Calculated properties

PBEsol run on CaSb2O6 (C2/m), on the lattice of CaV2O6 finished: mean nearest-neighbor separation = 1.922 angstrom, mean bond length between the Sb site and its 5 nearest neighbours = 1.971 angstrom
r2SCAN run on Ag2CdGeCl6 (R3), on the lattice of Ag2PbGeCl6 finished: mean nearest-neighbor separation = 2.574 angstrom, mean bond length between the Cd site and its 6 nearest neighbours = 2.727 angstrom
HSE06 run on BaMgOPo (P63mc), +3% biaxial strain in the (0001) plane, other dimensions held finished: mean nearest-neighbor separation = 2.359 angstrom, minimum first-shell distance around O = 1.894 angstrom, maximum distance from O to its first-shell neighbors = 1.894 angstrom
r2SCAN run on tetragonal Al2GeSe (#122), (001) in-plane biaxial strain of +3%, no out-of-plane cell relaxation finished: mean nearest-neighbor separation = 2.505 angstrom, minimum first-shell distance around Se = 2.608 angstrom, maximum distance from Se to its first-shell neighbors = 2.608 angstrom
r2SCAN run on Sc2BaSnO6 (R3), on the lattice of Sc2PbSnO6 finished: mean nearest-neighbor separation = 2.100 angstrom, mean bond length between the Ba site and its 6 nearest neighbours = 2.718 angstrom
r2SCAN run on NaSrZnBi (F-43m), on the lattice of NaSrHgBi finished: mean nearest-neighbor separation = 3.419 angstrom, mean bond length between the Zn site and its 8 nearest neighbours = 3.419 angstrom
HSE06 run on wolframite-type NiMoO4, ε = +2.4% along [100], all other strain components zero (remark: not the ground state) finished: mean nearest-neighbor separation = 1.855 angstrom, minimum first-shell distance around O = 1.774 angstrom, maximum distance from O to its first-shell neighbors = 2.168 angstrom
r2SCAN run on rhombohedral K2InBiCl6 (#146), sheared by +2.25% between the [11-20] and [0001] axes finished: mean nearest-neighbor separation = 2.841 angstrom, minimum first-shell distance around In = 3.050 angstrom, maximum distance from In to its first-shell neighbors = 3.219 angstrom